{"formula": "intermetallic Co5Pt4", "sg": "I4/mmm", "xc": "r2SCAN meta-GGA", "K0 [GPa]": 228}